Calculated properties

orthorhombic O10SbTa3 [Pmm2] (ε_[001] = +1.2%, uniaxial) was studied in PBEsol, where its hole mass (harmonic mean over directions) equals 2.179 m_e, its energy relative to the unstrained cell equals 1.615 meV/atom and its uniaxial stress, positive in tension equals 3.285 GPa.
Zr2Fe3Ga [P63/mmc] was studied in PBEsol, where its volume equals 14 Å³/atom.
rhombohedral F3N3Ni2Ti2 [R3] was studied in PBE, where its lattice constant a equals 5.173 Å, its lattice constant c equals 14.86 Å, its density equals 4.514 g/cm³ and its mean distance to the nearest neighbour equals 1.969 Å.
orthorhombic PdS2 [Pbca] was studied in r2SCAN+rVV10, where its lowest optical phonon at the zone centre (negative if imaginary) equals 25.53 cm⁻¹.